Calculated properties

Compound  Case  Functional  Remark  Apparent activation energy along the proposed path, relative to the reactant in the gas phase [eV]
the reaction SiH2F2* → SiHF2* + H* on Rh(211)  -  r²SCAN+rVV10//rev-vdW-DF2  the same calculation in rev-vdW-DF2 missed its lab check; it probably has a faster way to split; no saddle, as the path falls straight to the products; the slab's lower magnetic state isn't used; a reactant or product has no intact minimum; further bonds break past the saddle  -2.30
the reaction O3* → O2* + O* on Ru(10-15) precovered with 1.2 dmpd per nm²  1.69 nm² cell, dmpd: 2,4-dimethylpentadienyl  optB88-vdW//rev-vdW-DF2  the same calculation in rev-vdW-DF2 missed its lab check on clean surfaces' barriers; no saddle was found on the path  -4.26
AlI3* dissociation to AlI2* + I* on the Al/Rh termination of RhAl(110), I-precovered at 4.9 nm⁻²  1.01 nm² cell  rev-vdW-DF2  this method missed its lab check on clean surfaces' barriers; the barrier may be too high, as the path starts above the reactants' lowest state; any barrier to entering the layer is left out; no saddle, and the path may rise further  -0.25
reaction Mo((CH3)3CN)2(N(CH3)2)2* → Mo((CH3)3CN)2(N(CH3)2)* + N(CH3)2* on Si-terminated tetragonal MoSi2(112) precovered with 3.6 I per nm²  1.65 nm² cell  optB88-vdW//rev-vdW-DF2  the same calculation in rev-vdW-DF2 missed its lab check on clean surfaces' barriers; any barrier to entering the layer is left out; no saddle was found on the path  -1.94
decomposition of adsorbed Al(CH3)3 to adsorbed Al(CH3)2 and CH3 over Al/Co-terminated CoAl(110) with 17.6 preadsorbed cobalt atoms per square nanometer  0.91 nm² cell  RPBE//rev-vdW-DF2  may include the slab's own magnetism; no saddle, as the path falls straight to the products; a reactant or product has no intact minimum; DFT didn't follow the whole path; further bonds break past the saddle  0.81
the reaction Ir(CH2CHCH2)(CO)3* → Ir(CO)3* + CH2CHCH2* on Ir(111) precovered with 5.6 NH per nm²  1.61 nm² cell  optB88-vdW//rev-vdW-DF2  the same calculation in rev-vdW-DF2 missed its lab check on clean surfaces' barriers; the layer has a lower arrangement that the search missed; the barrier may be far too high, as the path may not begin at the reactant's lowest pose; the layer rearranges into a higher form than its reference, and a lower one may exist; the search may have missed a lower arrangement of the layer; the barrier may be far too high, as the top wasn't joined to the reactant; no saddle, as the path falls straight to the products  -1.73